DFT results

formula	symmetry	case	functional	dNN(Al), bulk, q = +1 [Å]	net charge on the aluminum atom from Löwdin population analysis, for the bulk defect with total charge +1 [e]
ZnO	P63mc	substitutional Al on the Zn site at a pure-edge threading dislocation (b = a), Burgers vector 1/3⟨11-20⟩, line along [0001], glide plane (1-100), core structure: 8 ring, one defect per 10.4 Å of line	r2SCAN	1.79	1.10